{"formula": "Ca2PdGa3Al4", "sg": "P-4m2", "xc": "r²SCAN", "V/N [Å³/atom]": 19.4}
{"formula": "CaPd2Bi", "sg": "No. 225", "xc": "r²SCAN", "V/N [Å³/atom]": 20.3}
{"formula": "Y2ZrPt2", "sg": "No. 127", "xc": "r²SCAN", "V/N [Å³/atom]": 22.7}
{"formula": "Zr2TaMn", "sg": "No. 99", "xc": "r²SCAN", "V/N [Å³/atom]": 18.4}